formula; space group; method; −ΔE_rxn for N2 uptake [eV per molecule]; relative mass taken up as N2 in the first step [%]
YAuGe; P6_3mc; r2SCAN meta-GGA; 2.60; 2.0
Sr4Mg3; I4/mmm; r2SCAN meta-GGA; 4.20; 6.6